amorphous Ta₂O₅ surface bearing 4.7 OH groups per nm², reaction [C2H5O]* + Hf(NMe2)4 → NMe2* + [C2H5O]Hf(NMe2)3 (Hf(NMe2)4 = tetrakis(dimethylamido)hafnium) at a full inhibitor layer of ethanol (bound by EtOH + OH* → C2H5O* + H2O; 4.7 per nm²), 1.27 nm² slab cell, gas phase at 10 Pa by transition-state theory on ωB97M-V//r²SCAN+rVV10 (remark: not checked against measurements; from a constrained structure, not a true saddle; in the adsorbed product the ligand only bridges to the surface; one patch of a glass that a learned potential made; the products lie above the transition state; the slab has a lower form; with estimated vibrations) => decadic logarithm of the reverse reaction rate constant, k in s⁻¹, at 250 °C 3.5